At the r2SCAN+rVV10 level, HfCl4 adsorbed on a full inhibitor layer of butanoic acid (bound by nPrCOOH + OH* → C4H7O2* + H2O; 5.0 per nm²) on a-HfO₂ with a surface OH coverage of 6.7 per nm² (1.19 nm² cell) (remark: one patch of a glass that a learned potential made) shows a closest Cl···H contact, Cl of the molecule to H of an inhibitor of 2.82 Å and a vertical distance of the precursor's Hf above the undisturbed layer's highest heavy atom of 1.0 Å. At the transition-state theory on r2SCAN+rVV10 level, MoO2Cl2 adsorbed on W(110)-(2×1)-O (0.5 ML, threefold hollow sites) (1.13 nm² cell) (remark: not checked against measurements; a bond of the adsorbed molecule is much longer than in the gas) shows an Arrhenius Ea for molecular desorption at 250 °C of 2.41 eV, a log10(ν_des / s⁻¹) for desorption of the intact molecule at 250 °C of 18.8, a common logarithm of k_des in s⁻¹ for the molecularly adsorbed species leaving intact at 150 °C of -10.0, a common logarithm of k_des in s⁻¹ for the molecularly adsorbed species leaving intact at 250 °C of -4.4, a common logarithm of k_des in s⁻¹ for the molecularly adsorbed species leaving intact at 350 °C of -0.7 and a common logarithm of k_des in s⁻¹ for the molecularly adsorbed species leaving intact at 450 °C of 1.9. According to optB88-vdW//r2SCAN+rVV10, tricarbonyl(2,3-dimethylbutadiene)ruthenium adsorbed on F/NH-terminated amorphous Si₃N₄ (4.3 F nm⁻², 4.3 NH nm⁻²) (1.16 nm² cell) (remark: not checked against measurements; one patch of a glass that a learned potential made; the slab has a lower form) has a molecular adsorption energy, E(surface + molecule) − E(surface) − E(molecule) of -0.96 eV. At the optB88-vdW//r2SCAN+rVV10 level, the reaction C11H19O2* + H2O → Hthd + OH* at a full inhibitor layer of 2,2,6,6-tetramethyl-3,5-heptanedione (enol) (bound by Hthd → C11H19O2* + ½ H2; 1.9 per nm²) on clean Ru(0001) (1.57 nm² cell) (remark: r2SCAN+rVV10 missed its lab check on layers' densities and losses; the reference surface relaxed to a lower form) shows an activation barrier from the adsorbed state of 0.53 eV, an apparent activation energy relative to the separated reactants of -0.70 eV, a reaction energy before product desorption, relative to the separated reactants of -0.74 eV, a ΔE, separated reactants → separated products of 0.50 eV and an energy required to desorb the gaseous product of 1.24 eV. According to optB88-vdW//r2SCAN+rVV10, the reaction [C6H5O]* + MoCl5 → Cl* + [C6H5O]MoCl4 at a full inhibitor layer of phenol (bound by phenol → C6H5O* + ½ H2; 5.6 per nm²) on bare (100) face of TiN (1.78 nm² cell) (remark: not checked against measurements; from a constrained structure, not a true saddle; its electronic state is in doubt; the adsorbed precursor is ionized, so this holds only at about one per cell) has an activation barrier from the adsorbed state of 6.40 eV. According to transition-state theory on rev-vdW-DF2//r2SCAN+rVV10, HfCl4 adsorbed on a full inhibitor layer of phenylphosphonic acid (bound by PhPO3H2 + OH* → PC6H6O3* + H2O; 3.4 per nm²), less one molecule per cell, on a-SiO₂ with a surface OH coverage of 4.1 per nm² (1.45 nm² cell) (remark: not checked against measurements; one patch of a glass that a learned potential made; the slab has a lower form; with estimated vibrations) has an Arrhenius Ea for molecular desorption at 250 °C of 1.66 eV, a common logarithm of k_des in s⁻¹ for the molecularly adsorbed species leaving intact at 150 °C of -1.8, a common logarithm of k_des in s⁻¹ for the molecularly adsorbed species leaving intact at 250 °C of 2.0 and a common logarithm of k_des in s⁻¹ for the molecularly adsorbed species leaving intact at 350 °C of 4.6. At the transition-state theory on rev-vdW-DF2//r2SCAN+rVV10 level, the reaction SiH3(NSi2H6) → SiH2(NSi2H6)* + H* at a full inhibitor layer of butanethiol (bound by BuSH → C4H9S* + ½ H2; 6.1 per nm²), less one molecule per cell, on clean Cu(111) (1.48 nm² cell, gas at 10 Pa) (remark: not checked against measurements; from a constrained structure, not a true saddle; the top may be a constrained point on the way into the layer; with estimated vibrations) shows an Arrhenius activation energy of the reaction from the adsorbed state at 250 °C of 0.65 eV, a log10 of the first-order rate constant for reaction of the adsorbed species, in s⁻¹, at 250 °C of 3.7, a log10 kr (reverse reaction, kr in s⁻¹) at 250 °C of 12.3 and a log10 of the reaction probability per surface collision at 250 °C of -9.6. According to HSE06-D3(BJ)//r2SCAN+rVV10, the reaction C6H15OSi* + H2 → C6H16OSi + H* at a full inhibitor layer of butyl(dimethylamino)dimethylsilane (bound by SiMe2(nBu)(NMe2) + H* → SiC6H15* + C2H7N; 2.7 per nm²) on amorphous Al2O3 with 7.2 OH per nm² (1.11 nm² cell) (remark: r2SCAN+rVV10 missed its lab check on layers' densities and losses; one patch of a glass that a learned potential made; the slab has a lower form) has an activation barrier from the adsorbed state of 1.83 eV, an apparent activation energy relative to the separated reactants of 1.75 eV, a reaction energy before product desorption, relative to the separated reactants of 1.70 eV, a ΔE, separated reactants → separated products of 2.22 eV and an energy required to desorb the gaseous product of 0.52 eV.